Q: What does r2SCAN+rVV10 give for BMe3 adsorbed on bare W(110) (coverage 0.88 per nm², intact)?
A: The shortest bond from adsorbate B to surface W is 2.45 Å, the shortest bond from adsorbate C to surface W is 2.42 Å, the shortest bond from adsorbate H to surface W is 1.97 Å, the largest change in B-C bond length on adsorption is 0.085 Å and the largest change in C-H bond length on adsorption is 0.073 Å.